Calculated properties

formula & system & theory & remark & result \\
\hline
amorphous Ga-Zn oxide (Ga:Zn = 1:5) & Zn atom (neighbours O at 1.89, 2.00, 2.01 and 2.05 Å; nearest metal Zn at 2.82 Å; 2.89 Å from the defect) at interstitial H (charge 0; as H on metal; nearest metals Zn at 1.8 Å, Zn at 1.8 Å, Zn at 2.7 Å, Zn at 2.9 Å and Zn at 2.9 Å) & LAK on r2SCAN geometries & a learned potential made the glass; the isotropic part lacks core polarization; this form is never the stable one in HSE06 & Fermi contact term a$_{iso}$ for ⁶⁷Zn -6.0 MHz; ⁶⁷Zn hyperfine tensor eigenvalue closest to zero -5.6 MHz; ⁶⁷Zn hyperfine principal value (intermediate in magnitude) -6.1 MHz; principal ⁶⁷Zn HFCC (largest in magnitude) -6.4 MHz \\
amorphous In-Ga-Zn oxide (In:Ga:Zn = 1:1:2) & Zn atom (neighbours O at 1.89, 1.98 and 1.98 Å; nearest metal Ga at 2.75 Å; 1.84 Å from the defect) at an O vacancy (charge +1; the missing O was bonded to 1 In, 1 Ga and 2 Zn; nearest metals Zn at 1.8 Å, Ga at 1.9 Å, In at 2.2 Å, Zn at 2.4 Å and In at 3.4 Å) & r²SCAN & not checked against measurements; a learned potential made the glass; it may ionize in a larger cell; the isotropic part lacks core polarization; this form is never the stable one in HSE06 & Fermi contact term a$_{iso}$ for ⁶⁷Zn 47.2 MHz; ⁶⁷Zn hyperfine tensor eigenvalue closest to zero 38.6 MHz; ⁶⁷Zn hyperfine principal value (intermediate in magnitude) 43.3 MHz; principal ⁶⁷Zn HFCC (largest in magnitude) 59.7 MHz \\
amorphous indium gallium zinc oxide with an atomic ratio of In:Ga:Zn = 2:3:1 & Zn atom (neighbours O at 1.91, 1.97, 2.03, 2.09 and 2.47 Å; nearest metal In at 2.91 Å; 4.85 Å from the defect) at an O vacancy (charge +1; the missing O was bonded to 2 In and 1 Ga; nearest metals In at 1.7 Å, Ga at 1.8 Å, In at 2.5 Å, Ga at 2.9 Å and Zn at 3.0 Å) & r²SCAN & not checked against measurements; a learned potential made the glass; the isotropic part lacks core polarization; this form is never the stable one in HSE06 & Fermi contact term a$_{iso}$ for ⁶⁷Zn 15.1 MHz; ⁶⁷Zn hyperfine tensor eigenvalue closest to zero 14.0 MHz; ⁶⁷Zn hyperfine principal value (intermediate in magnitude) 14.4 MHz; principal ⁶⁷Zn HFCC (largest in magnitude) 16.9 MHz \\
amorphous InGaZnO4 & metal with the most spin at interstitial H (charge 0; with a neutral H atom or a hole on O) & LAK on r2SCAN geometries & a learned potential made the glass; the isotropic part lacks core polarization; such forms are almost never the stable ones; some sites aren't minima in HSE06; most sites ionize in HSE06 & isotropic ⁶⁷Zn hyperfine coupling (mean over 17 sites where that is Zn) -40.0 MHz; isotropic ⁶⁷Zn hyperfine coupling (lowest of 17 sites where that is Zn) -74.0 MHz; isotropic ⁶⁷Zn hyperfine coupling (highest of 17 sites where that is Zn) 6.0 MHz; scatter (1σ) of the isotropic ⁶⁷Zn hyperfine coupling (over 17 sites where that is Zn) 25 MHz \\
amorphous gallium-zinc oxide (2:1 Ga:Zn) & Zn atom (neighbours O at 1.85, 1.89 and 1.91 Å; nearest metal Ga at 2.89 Å; 4.3 Å from the defect) at an O vacancy (charge +1; the missing O was bonded to 3 Ga; nearest metals Ga at 1.9 Å, Ga at 2.1 Å, Ga at 2.4 Å, Ga at 2.8 Å and Zn at 3.1 Å) & r²SCAN & not checked against measurements; a learned potential made the glass; the isotropic part lacks core polarization; this form is never the stable one in HSE06 & Fermi contact term a$_{iso}$ for ⁶⁷Zn 19.6 MHz; ⁶⁷Zn hyperfine tensor eigenvalue closest to zero 19.0 MHz; ⁶⁷Zn hyperfine principal value (intermediate in magnitude) 19.5 MHz; principal ⁶⁷Zn HFCC (largest in magnitude) 20.3 MHz \\
amorphous gallium-zinc oxide (1:2 Ga:Zn) & Zn atom (neighbours O at 1.90, 1.91, 1.92 and 2.43 Å; nearest metal Ga at 2.96 Å; 4.39 Å from the defect) at an O vacancy (charge +1; the missing O was bonded to 3 Ga; nearest metals Ga at 1.6 Å, Ga at 1.9 Å, Ga at 2.4 Å, Zn at 3.5 Å and Zn at 3.7 Å) & HSE06 on r2SCAN geometries & not checked against measurements; a learned potential made the glass; the isotropic part lacks core polarization; this form is never the stable one in HSE06 & Fermi contact term a$_{iso}$ for ⁶⁷Zn 6.8 MHz; ⁶⁷Zn hyperfine tensor eigenvalue closest to zero 6.2 MHz; ⁶⁷Zn hyperfine principal value (intermediate in magnitude) 6.5 MHz; principal ⁶⁷Zn HFCC (largest in magnitude) 7.8 MHz \\
amorphous indium gallium zinc oxide with an atomic ratio of In:Ga:Zn = 1:3:6 & Zn atom (neighbours O at 1.84, 1.90 and 1.98 Å; nearest metal Ga at 2.68 Å; 2.21 Å from the defect) at an O vacancy (charge +1; the missing O was bonded to 2 Ga and 2 Zn; nearest metals Ga at 1.8 Å, Zn at 2.2 Å, Zn at 2.4 Å, Ga at 3.0 Å and Zn at 3.1 Å) & LAK on r2SCAN geometries & not checked against measurements; a learned potential made the glass; it may ionize in a larger cell; the isotropic part lacks core polarization; this form is never the stable one in HSE06 & Fermi contact term a$_{iso}$ for ⁶⁷Zn 12.1 MHz; ⁶⁷Zn hyperfine tensor eigenvalue closest to zero 5.9 MHz; ⁶⁷Zn hyperfine principal value (intermediate in magnitude) 8.0 MHz; principal ⁶⁷Zn HFCC (largest in magnitude) 22.4 MHz \\
amorphous indium gallium zinc oxide with an atomic ratio of In:Ga:Zn = 2:1:1 & Zn atom (neighbours O at 1.94, 1.95, 2.05 and 2.27 Å; H at 1.67 Å; nearest metal In at 2.99 Å; 1.67 Å from the defect) at an O vacancy holding two H (charge +1; as two H on metals; the missing O was bonded to 1 In, 1 Ga and 2 Zn; nearest metals In at 1.8 Å, Zn at 2.2 Å, Zn at 2.2 Å, Ga at 2.3 Å and Zn at 3.5 Å) & HSE06 on r2SCAN geometries & a learned potential made the glass; the structure isn't a minimum in HSE06; the isotropic part lacks core polarization; this form is never the stable one in HSE06 & Fermi contact term a$_{iso}$ for ⁶⁷Zn -62.0 MHz; ⁶⁷Zn hyperfine tensor eigenvalue closest to zero -47.8 MHz; ⁶⁷Zn hyperfine principal value (intermediate in magnitude) -58.7 MHz; principal ⁶⁷Zn HFCC (largest in magnitude) -79.4 MHz \\
amorphous indium-zinc oxide (1:3 In:Zn) & Zn atom (neighbours O at 1.89, 1.90 and 1.95 Å; H at 1.74 Å; nearest metal Zn at 2.70 Å; 1.74 Å from the defect) at interstitial H (charge 0; as H on metal; nearest metals Zn at 1.7 Å, Zn at 1.9 Å, In at 2.1 Å, In at 2.7 Å and Zn at 3.1 Å) & LAK on r2SCAN geometries & a learned potential made the glass; the structure isn't a minimum in HSE06; the isotropic part lacks core polarization; this form is never the stable one in HSE06 & Fermi contact term a$_{iso}$ for ⁶⁷Zn -30.9 MHz; ⁶⁷Zn hyperfine tensor eigenvalue closest to zero -15.7 MHz; ⁶⁷Zn hyperfine principal value (intermediate in magnitude) -33.9 MHz; principal ⁶⁷Zn HFCC (largest in magnitude) -43.1 MHz \\
amorphous Ga-Zn oxide (Ga:Zn = 1:1) & Zn atom (neighbours O at 1.93, 2.03 and 2.09 Å; nearest metal Zn at 2.76 Å; 1.88 Å from the defect) with the most spin in its sphere at an O vacancy (charge +1; the missing O was bonded to 4 Zn; nearest metals Zn at 1.9 Å, Zn at 1.9 Å, Zn at 2.1 Å, Zn at 2.8 Å and Ga at 3.3 Å) & HSE06 on r2SCAN geometries & not checked against measurements; a learned potential made the glass; the isotropic part lacks core polarization; this form is never the stable one in HSE06 & Fermi contact term a$_{iso}$ for ⁶⁷Zn 336 MHz; ⁶⁷Zn hyperfine tensor eigenvalue closest to zero 326 MHz; ⁶⁷Zn hyperfine principal value (intermediate in magnitude) 330 MHz; principal ⁶⁷Zn HFCC (largest in magnitude) 353 MHz \\
amorphous indium gallium zinc oxide with an atomic ratio of In:Ga:Zn = 5:1:6 & metal with the most spin at an O vacancy (charge +1) & r²SCAN & not checked against measurements; a learned potential made the glass; the isotropic part lacks core polarization; such forms are almost never the stable ones; most sites may ionize in a larger cell & isotropic ⁶⁷Zn hyperfine coupling (mean over 4 sites where that is Zn) 192 MHz; isotropic ⁶⁷Zn hyperfine coupling (lowest of 4 sites where that is Zn) 145 MHz; isotropic ⁶⁷Zn hyperfine coupling (highest of 4 sites where that is Zn) 257 MHz; scatter (1σ) of the isotropic ⁶⁷Zn hyperfine coupling (over 4 sites where that is Zn) 52 MHz \\
amorphous indium gallium zinc oxide with an atomic ratio of In:Ga:Zn = 1:2:1 & Zn atom (neighbours O at 1.94, 1.96, 1.97 and 2.31 Å; H at 1.69 Å; nearest metal Zn at 3.10 Å; 1.69 Å from the defect) at interstitial H (charge 0; as H on metal; nearest metals Zn at 1.7 Å, Zn at 2.6 Å, Ga at 2.9 Å, Ga at 3.2 Å and Zn at 3.3 Å) & HSE06 on r2SCAN geometries & a learned potential made the glass; the structure isn't a minimum in HSE06; the isotropic part lacks core polarization; this form is never the stable one in HSE06 & Fermi contact term a$_{iso}$ for ⁶⁷Zn -6.9 MHz; ⁶⁷Zn hyperfine tensor eigenvalue closest to zero -13.4 MHz; ⁶⁷Zn hyperfine principal value (intermediate in magnitude) 16.0 MHz; principal ⁶⁷Zn HFCC (largest in magnitude) -23.4 MHz \\
amorphous In-Ga-Zn oxide (In:Ga:Zn = 2:2:1) & Zn atom (neighbours O at 1.94, 1.97, 1.98 and 2.00 Å; nearest metal Zn at 2.94 Å; 2.9 Å from the defect) at interstitial H (charge 0; as H on metal; nearest metals Zn at 2.0 Å, Zn at 2.1 Å, Ga at 2.8 Å, Zn at 2.9 Å and Ga at 3.0 Å) & LAK on r2SCAN geometries & a learned potential made the glass; the isotropic part lacks core polarization; this form is never the stable one in HSE06 & Fermi contact term a$_{iso}$ for ⁶⁷Zn -5.2 MHz; ⁶⁷Zn hyperfine tensor eigenvalue closest to zero -5.0 MHz; ⁶⁷Zn hyperfine principal value (intermediate in magnitude) -5.3 MHz; principal ⁶⁷Zn HFCC (largest in magnitude) -5.4 MHz \\
amorphous indium-zinc oxide (1:2 In:Zn) & Zn atom (neighbours O at 1.95, 1.99 and 2.00 Å; H at 1.64 and 1.85 Å; nearest metal Zn at 2.80 Å; 1.64 Å from the defect) at an O vacancy holding two H (charge +1; as two H on metals; the missing O was bonded to 1 In and 3 Zn; nearest metals Zn at 1.7 Å, In at 1.9 Å, Zn at 2.2 Å, Zn at 2.7 Å and In at 3.2 Å) & LAK on r2SCAN geometries & a learned potential made the glass; the isotropic part lacks core polarization; this form is never the stable one in HSE06 & Fermi contact term a$_{iso}$ for ⁶⁷Zn -51.2 MHz; ⁶⁷Zn hyperfine tensor eigenvalue closest to zero -33.0 MHz; ⁶⁷Zn hyperfine principal value (intermediate in magnitude) -49.4 MHz; principal ⁶⁷Zn HFCC (largest in magnitude) -71.2 MHz \\
amorphous indium gallium zinc oxide with an atomic ratio of In:Ga:Zn = 1:4:1 & Zn atom (neighbours O at 1.90, 1.99, 2.01 and 2.13 Å; H at 1.74 Å; nearest metal Zn at 2.96 Å; 1.74 Å from the defect) at interstitial H (charge 0; as H on metal; nearest metals Zn at 1.7 Å, Zn at 1.8 Å, Ga at 2.9 Å, Ga at 3.0 Å and In at 3.1 Å) & LAK on r2SCAN geometries & a learned potential made the glass; the structure isn't a minimum in HSE06; the isotropic part lacks core polarization; this form is never the stable one in HSE06 & Fermi contact term a$_{iso}$ for ⁶⁷Zn -46.9 MHz; ⁶⁷Zn hyperfine tensor eigenvalue closest to zero -31.4 MHz; ⁶⁷Zn hyperfine principal value (intermediate in magnitude) -42.7 MHz; principal ⁶⁷Zn HFCC (largest in magnitude) -66.6 MHz \\
amorphous In-Ga-Zn oxide (In:Ga:Zn = 1:1:4) & Zn atom (neighbours O at 1.95, 1.97, 2.10, 2.11 and 2.48 Å; nearest metal Zn at 2.85 Å; 4.31 Å from the defect) at interstitial H (charge 0; as H on metal; nearest metals Zn at 1.7 Å, In at 2.0 Å, Zn at 2.7 Å, In at 2.8 Å and Zn at 3.2 Å) & HSE06 on r2SCAN geometries & a learned potential made the glass; the structure isn't a minimum in HSE06; the isotropic part lacks core polarization; this form is never the stable one in HSE06 & Fermi contact term a$_{iso}$ for ⁶⁷Zn -12.1 MHz; ⁶⁷Zn hyperfine tensor eigenvalue closest to zero -10.8 MHz; ⁶⁷Zn hyperfine principal value (intermediate in magnitude) -11.4 MHz; principal ⁶⁷Zn HFCC (largest in magnitude) -14.0 MHz \\
amorphous indium-zinc oxide (1:5 In:Zn) & Zn atom (neighbours O at 1.91, 1.95 and 1.96 Å; H at 1.73 Å; nearest metal Zn at 2.97 Å; 1.73 Å from the defect) at interstitial H (charge 0; as H on metal; nearest metals Zn at 1.7 Å, Zn at 1.7 Å, Zn at 2.4 Å, Zn at 2.7 Å and Zn at 2.8 Å) & LAK on r2SCAN geometries & a learned potential made the glass; the isotropic part lacks core polarization; this form is never the stable one in HSE06 & Fermi contact term a$_{iso}$ for ⁶⁷Zn -28.9 MHz; ⁶⁷Zn hyperfine tensor eigenvalue closest to zero -15.4 MHz; ⁶⁷Zn hyperfine principal value (intermediate in magnitude) -29.4 MHz; principal ⁶⁷Zn HFCC (largest in magnitude) -41.9 MHz \\
amorphous indium gallium zinc oxide with an atomic ratio of In:Ga:Zn = 2:1:2 & Zn atom (neighbours O at 1.91, 1.94 and 1.96 Å; nearest metal Zn at 2.82 Å; 1.89 Å from the defect) at an O vacancy (charge +1; the missing O was bonded to 2 In and 2 Zn; nearest metals Zn at 1.8 Å, Zn at 1.9 Å, In at 2.2 Å, In at 2.6 Å and Ga at 3.3 Å) & r²SCAN & not checked against measurements; a learned potential made the glass; it may ionize in a larger cell; the isotropic part lacks core polarization; this form is never the stable one in HSE06 & Fermi contact term a$_{iso}$ for ⁶⁷Zn 156 MHz; ⁶⁷Zn hyperfine tensor eigenvalue closest to zero 146 MHz; ⁶⁷Zn hyperfine principal value (intermediate in magnitude) 150 MHz; principal ⁶⁷Zn HFCC (largest in magnitude) 171 MHz \\